When zircon-type LuVO4 (I41/amd) (+1.2% [001] uniaxial strain) is calculated with r2SCAN, the ⟨ε_⊥⟩ is -0.341 %.
When In2SnPb (I-4m2) (-1% [010] uniaxial strain) is calculated with r2SCAN, the ⟨ε_⊥⟩ is 0.411 %.
We ran r2SCAN on Ti2VSi2 (P4/mbm) (-1% [110] uniaxial strain) and found that its ⟨ε_⊥⟩ is 0.273 %.
When TaW2B6 (R-3m) (-1% uniaxial strain along [11-20]) is calculated with r2SCAN, the ⟨ε_⊥⟩ is 0.281 %.
When ordered AlAs0.8Sb0.2 (I-4m2) (-0.5% [001] uniaxial strain) is calculated with r2SCAN, the ⟨ε_⊥⟩ is 0.164 %.
We ran PBEsol on EuAgSeF (P4/nmm) (+2% [110] uniaxial strain) and found that its ⟨ε_⊥⟩ is -0.678 %.
We ran HSE06+D3 on AlSCl (P3m1) (+0.5% [1-100] uniaxial strain) and found that its ⟨ε_⊥⟩ is -0.150 %.
We ran r2SCAN on InAl2BN4 (P-42m) (+3.6% [001] uniaxial strain) and found that its ⟨ε_⊥⟩ is -1.054 %.